Simulation summary

At the GW (G0W0 from PBE) level, ordered Sn0.5Si0.5O2 (Cmmm) (+0.8% [100] uniaxial strain) shows a calculated min. direct gap of 4.053 eV.